First-principles data

| crystal | space group | case | method | density of states within about 0.4 eV of the Fermi level [states/eV per atom] | spin polarisation near the Fermi level [%] | net spin moment of the cell [μB] | largest spin moment on one atom [μB] |
|---|---|---|---|---|---|---|---|
| GdRu4Sn6 | I-42m | Sb-for-Sn substitution (site 1 of 2), x_Sb = 8.33% | MS-B86bl | 0.482 | -1.94 | 14.17 | 6.868 |